Computed values

1. gold indium gallium oxide AuIn2GaO5 (#12): r2SCAN mass density 7.84 g/cm3, formation energy ΔE_cp relative to the most competing phases 54 meV per atom, cohesive energy 4.38 eV atom⁻¹